DFT results

compound & case & method & remark & initial-state chemical shift of the Zn 1s binding energy from its mean in the defect-free film [eV] & Zn 1s binding energy shift in the initial-state approximation, relative to the same atom without the defect [eV] \\
\hline
amorphous In-Zn-O with In:Zn = 1:5 & Zn atom (bonded to 4 O; to 5 O without the defect; 3.40 Å from the defect) at interstitial H (charge -1; as H on metal; nearest metals Zn at 1.6 Å, Zn at 1.8 Å, Zn at 2.2 Å, Zn at 3.3 Å and Zn at 3.3 Å) & r²SCAN & not checked against measurements; a learned potential made the glass; usually not the lowest form at this charge; includes a lasting rearrangement of the glass; without the cell's charged background, about 0.2 eV higher per unit of positive charge; with the core hole its sign may differ & -0.05 & 0.05 \\